Simulation summary

Q: What does hybrid DFT (HSE06) give for F₃LiV (R3c, #161)?
A: The theoretical band-gap energy is 3.77 eV.